{"compound": "α-AlF₃(011̄2) + 1 AlF₃", "system": "reaction Al* + 3 F* + 3 Hacnac(g) → Al(acnac)3(g) + 3 HF(g) (acnac = 4-iminopent-2-en-2-olate) at the added Al atom (originally bonded to 5 F), surface area of 1.92 nm² per cell", "method": "r2SCAN+rVV10", "remark": "this method missed its lab check on which materials etch", "overall reaction energy, normalised to the number of atoms removed [eV]": 3.08}
{"compound": "fluorinated m-ZrO₂(1̄11) with 18.0 F/nm²", "system": "reaction Zr* + 4 F* + Hacac(g) → Zr vacancy + ZrF3(acac)(g) + HF(g) at a top Zr atom (originally bonded to 6 F; already out on the surface, 6.4 Å from its lattice site), 1.33 nm² cell of a rebuilt version of the surface", "method": "rev-vdW-DF2//r2SCAN+rVV10", "remark": "r2SCAN+rVV10 missed its lab check on which materials etch; the surface has many rebuilt forms, and lower ones may exist; the surface is metastable, as it has a lower form", "overall reaction energy, normalised to the number of atoms removed [eV]": 1.89}